Calculated properties

[rev-vdW-DF2] Mo3TaS8 [P-6m2, #187]: electronic density of states near the Fermi level (within about 0.4 eV) = 0.189 states/eV per atom
[GGA-PBEsol] Li3Cl2I [I4/mmm], (110) surface, 11.0 Å film: surface energy σ = 0.04 J/m^2